DFT results

Crystal & Symmetry & System & Method & Remark & Result \\
\hline
monoclinic In$_{2}$Te$_{2}$S & Cm & - & DFT-LDA & - & average DOS within approximately ±0.2 eV of the Fermi level 0.133 states/eV per atom \\
trigonal Mo$_{2}$Nb & P-3m1 & - & DFT (PBE) & - & average DOS within approximately ±0.2 eV of the Fermi level 0.864 states/eV per atom \\
TaSi2 & I4/mmm & (110) surface, 9.3 Å film & DFT (PBEsol) & - & average DOS within approximately ±0.2 eV of the Fermi level 0.594 states/eV per atom \\
hexagonal HfN (hafnium nitride) & P6$_{3}$/mmc & (10-10) surface plane, film thickness 8.2 Å & DFT (PBE) & - & average DOS within approximately ±0.2 eV of the Fermi level 0.356 states/eV per atom \\
orthorhombic WPdO$_{4}$ & Cmmm & - & rev-vdW-DF2 & doubtful & average DOS within approximately ±0.2 eV of the Fermi level 0.313 states/eV per atom \\
orthorhombic RuWO$_{4}$(100) slab & Cmmm & film thickness 6.8 Å & DFT (PBEsol) & - & average DOS within approximately ±0.2 eV of the Fermi level 0.619 states/eV per atom \\
trigonal Ni$_{2}$CoSi$_{6}$(10-10) slab & P-3m1 & film thickness 13.2 Å & DFT-LDA & doubtful & average DOS within approximately ±0.2 eV of the Fermi level 0.317 states/eV per atom \\
Hf3Ge2 & P4/mbm & (100) surface, 3.5 Å film & r2SCAN meta-GGA & - & average DOS within approximately ±0.2 eV of the Fermi level 1.217 states/eV per atom \\
Co & Fm-3m & (111) surface, 8.1 Å film & r2SCAN meta-GGA & - & average DOS within approximately ±0.2 eV of the Fermi level 0.720 states/eV per atom; spin polarization near E$_{F}$ -64.37 %; largest on-site spin moment 1.972 μB \\
monoclinic Al$_{3}$Cu$_{2}$Ag(110) slab & P2/m & film thickness 7.1 Å & DFT (PBEsol) & - & average DOS within approximately ±0.2 eV of the Fermi level 0.266 states/eV per atom \\
orthorhombic NiPdCoFe$_{3}$(010) slab & Amm2 & film thickness 5.6 Å & DFT (PBE) & - & average DOS within approximately ±0.2 eV of the Fermi level 1.090 states/eV per atom; spin polarization near E$_{F}$ -71.91 %; largest on-site spin moment 3.053 μB \\
MoGeSi & I4mm & (110) surface, 9.3 Å film & revPBE & - & average DOS within approximately ±0.2 eV of the Fermi level 0.552 states/eV per atom \\
rhombohedral AlInCTe & R3m & - & DFT (PBE) & - & average DOS within approximately ±0.2 eV of the Fermi level 0.286 states/eV per atom; average v$_{F}$ 6.920 10⁵ m/s \\
orthorhombic CoWHf(110) slab & Fmmm & film thickness 6.4 Å & DFT (PBEsol) & - & average DOS within approximately ±0.2 eV of the Fermi level 1.078 states/eV per atom \\
monoclinic Cu$_{3}$Ni$_{2}$(001) slab & C2/m & film thickness 11.8 Å & DFT-LDA & - & average DOS within approximately ±0.2 eV of the Fermi level 1.050 states/eV per atom \\
orthorhombic Al$_{3}$CoRhRu(010) slab & Amm2 & film thickness 8.3 Å & DFT (PBE) & - & average DOS within approximately ±0.2 eV of the Fermi level 0.699 states/eV per atom \\
monoclinic Mo$_{2}$WC$_{3}$ & Cm & - & rev-vdW-DF2 & - & average DOS within approximately ±0.2 eV of the Fermi level 0.193 states/eV per atom \\
orthorhombic TaTiSi$_{4}$(010) slab & Amm2 & film thickness 7.1 Å & DFT (PBEsol) & - & average DOS within approximately ±0.2 eV of the Fermi level 0.467 states/eV per atom \\
tetragonal SnCuO$_{2}$ & P4mm & atomically thin sheet, N = 2 layers & PBE+D3(BJ) & doubtful & average DOS within approximately ±0.2 eV of the Fermi level 0.306 states/eV per atom \\
tetragonal Al$_{5}$Cu$_{3}$Ni$_{2}$(110) slab & P4/mmm & film thickness 6.2 Å & DFT (PBE) & - & average DOS within approximately ±0.2 eV of the Fermi level 0.354 states/eV per atom \\
tetragonal Nb$_{2}$TaC$_{3}$(001) slab & I4/mmm & film thickness 6.7 Å & SCAN & - & average DOS within approximately ±0.2 eV of the Fermi level 0.348 states/eV per atom \\
Pt4GeSi & C2/m & - & DFT (PBEsol) & - & average DOS within approximately ±0.2 eV of the Fermi level 0.254 states/eV per atom \\
orthorhombic NiSi (nickel monosilicide) & Pmmn & (001) surface plane, film thickness 4.7 Å & DFT (PBE) & doubtful & average DOS within approximately ±0.2 eV of the Fermi level 0.345 states/eV per atom \\
Au & Fm-3m & (111) surface, 4.7 Å film & DFT (PBE) & doubtful & average DOS within approximately ±0.2 eV of the Fermi level 0.313 states/eV per atom \\